Calculated properties

DFT-r2SCAN gives rhombohedral Fe<sub>3</sub>Co<sub>2</sub>Ir<sub>3</sub> (space group R-3m, no. 166) a largest site-resolved magnetic moment of 3.29 μB, a magnetization of 1.84 T, an abs((N_↑ − N_↓)/(N_↑ + N_↓)) at E<sub>F</sub> of 70 % and an energy advantage of parallel spin alignment over the best alternative arrangement of 47 meV per magnetic atom. r2SCAN+U gives Mn3Cr2O6 (space group C2/m) (remark: the magnetic order is undecided) a largest site-resolved magnetic moment of 4.21 μB, a magnetization of 1.07 T and an energy advantage of parallel spin alignment over the best alternative arrangement of -55 meV per magnetic atom. DFT-r2SCAN gives trigonal Sc<sub>2</sub>TaCu<sub>2</sub>P<sub>4</sub> (space group P-3m1, no. 164) a formation energy from the elements of -0.96 eV per atom. DFT-HSE06 gives hexagonal Lu<sub>2</sub>N<sub>2</sub>(CN<sub>2</sub>)<sub>3</sub> (space group P6/mmm, no. 191) a calculated VBM–CBM gap of 4.12 eV.